1. aminated m-HfO2(001) surface with bridging NH2 and bridging OH coverages of 3.8 and 3.8 nm⁻², respectively, surface Hf atom (bonded to 6 O, and to O of the adsorbate; 1.6 Å below the adsorbate-free surface's top heavy atom) beside intact adsorbed acetic acid, coverage = 0.95/nm2: r2SCAN+rVV10 (remark: the surface is metastable, as it has a lower form; at best metastable, as a reacted form is lower; a bond of the surface opens) shortest Hf-O bond distance 2.03 Å, length of the longest hafnium–oxygen bond 2.23 Å, surface–adsorbate Hf–O bond length 2.14 Å